Calculated properties

At the r2SCAN meta-GGA level, SrRhCuIn (R3m) shows a spectral reflectance R(λ) at 450 nm of 47 %, a spectral reflectance R(λ) at 550 nm of 51 %, a spectral reflectance R(λ) at 633 nm of 54 % and a spectral reflectance R(λ) at 650 nm of 55 %.
According to r2SCAN+rVV10, Br<sub>6</sub>CaHgU (P-31c) has a U magnetic moment of 1.97 μB.
According to r2SCAN+rVV10, F<sub>6</sub>Sn<sub>2</sub>Zn (C2/m) has an effective mass of holes at 2° to the c-axis of 3.2 m0, a valence-band hole effective mass at an angle of 2° to the reciprocal axis a* of 5.4 m0 and a hole effective mass along b of 7.6 m0.
At the r2SCAN meta-GGA level, Na<sub>3</sub>PuS<sub>6</sub>V<sub>2</sub> (C2/m) shows a hole effective density of states (Nv) at room temperature of 2.1e+20 cm⁻³, an energy separation to the next valence band of the same spin of 0.18 eV and a splitting between the highest spin-up and highest spin-down valence states of 1.33 eV.
According to HSE06 hybrid DFT, Li<sub>2</sub>NpPb<sub>3</sub>S<sub>6</sub> (C2/m) has a calculated smallest direct gap of 2.07 eV.
At the r2SCAN meta-GGA level, Hf<sub>2</sub>Sc<sub>2</sub>Zr<sub>3</sub> (C2/m) shows a principal EFG component V<sub>zz</sub> at the Sc site of -1.10 ×10²¹ V/m², an asymmetry parameter of the electric field gradient at Sc of 0.53, a Sc quadrupolar coupling constant C<sub>Q</sub> (absolute value) of 5.85 MHz, a frequency of the uppermost Sc NQR line of 1.22 MHz, a principal EFG component V<sub>zz</sub> at the Hf site of 15.0 ×10²¹ V/m² and an asymmetry parameter of the electric field gradient at Hf of 0.83.
According to r2SCAN+rVV10, AgBaInTe<sub>3</sub> (P2<sub>1</sub>/m) has an electron effective mass m<sub>e</sub>* along the b direction of 0.13 m0, an effective mass of electrons in the [101] direction of 0.20 m0 and an electron effective mass along an axis tilted 9 degrees from [10−1] of 0.44 m0.
According to r2SCAN+rVV10, Ag<sub>3</sub>CuS<sub>2</sub> (R-3m) has a principal EFG component V<sub>zz</sub> at the Ag site of -22.0 ×10²¹ V/m², an asymmetry parameter of the electric field gradient at Ag of 0.06, a principal EFG component V<sub>zz</sub> at the Cu site of -11.3 ×10²¹ V/m², an asymmetry parameter of the electric field gradient at Cu of 0.00, a Cu quadrupolar coupling constant C<sub>Q</sub> (absolute value) of 59.9 MHz and a frequency of the uppermost Cu NQR line of 30.0 MHz.